Calculated properties

Ba5Ga2Se8 (space group Cmce) was studied in r2SCAN+rVV10, where its electron mass (along a) equals 0.54 m_e, its electron mass (along c) equals 0.62 m_e and its electron mass (along b) equals 0.63 m_e.
K2GaB5O10·4H2O (space group C2221) was studied in DFT-r2SCAN, where its electron mass (along b) equals 0.56 m_e, its electron mass (along a) equals 0.58 m_e and its electron mass (along c) equals 0.62 m_e.
Within r2SCAN+rVV10, K3Tl3MgBr8 (space group R-3m) is found to have an electron mass (in the ab plane) of 1.2 m_e and an electron mass (along c) of 0.77 m_e.
Within DFT-r2SCAN, Zr2ON2 (space group P1) is found to have an electron mass (at 6° from [110]) of 0.64 m_e, an electron mass (at 10° from the normal to the ab plane) of 0.74 m_e and an electron mass (at 11° from [1−10]) of 0.82 m_e.
C15H11NO2S (space group P-1) was studied in r2SCAN+rVV10, where its electron mass (at 8° from [1−10]) equals 4.6 m_e and its electron mass (at 17° from [110]) equals 9.3 m_e.
Within r2SCAN+rVV10, Cs5NaAs2 (space group P63/mmc) is found to have an electron mass (in the ab plane) of 0.27 m_e and an electron mass (along c) of 0.24 m_e.
Within r2SCAN+rVV10, C12H28N2O4Pd (space group P-1) is found to have an electron mass (at 2° from b) of 8.1 m_e.
Sr2GaGeN (space group P2_1/m) was studied in DFT-r2SCAN, where its electron mass (along b) equals 0.36 m_e, its electron mass (at 29° from the normal to the ab plane) equals 0.47 m_e and its electron mass (at 29° from a) equals 2.4 m_e.
Within r2SCAN+U, BiCrPaO5 (space group C2/c) is found to have an electron mass (at 20° from [101]) of 1.1 m_e, an electron mass (along b) of 1.7 m_e and an electron mass (at 9° from [10−1]) of 1.9 m_e.
C24H20BCs (space group I-42m) was studied in r2SCAN+rVV10, where its electron mass (in the ab plane) equals 4.7 m_e and its electron mass (along c) equals 2.5 m_e.
Rb3Sc2CrS6 (space group C2/m) was studied in DFT-r2SCAN, where its electron mass (at 15° from [10−1]) equals 2.2 m_e, its electron mass (along b) equals 3.2 m_e and its electron mass (at 4° from [101]) equals 8.9 m_e.
Within DFT-r2SCAN, SrSi7P10 (space group P1) is found to have an electron mass (at 25° from b) of 0.21 m_e, an electron mass (at 32° from the normal to the ab plane) of 0.45 m_e and an electron mass (at 10° from the normal to the bc plane) of 1.3 m_e.